Compound & Space group & Case & Method & Density of states within about 0.4 eV of the Fermi level [states/eV per atom] \\
\hline
YPt2Ge & P63/mmc & neutral Pt vacancy, 32-atom cell & HSE03 & 0.339 \\
NbZr$_{4}$C$_{5}$ & I4/mmm, tetragonal & - & r2SCAN+D3(BJ) & 0.204 \\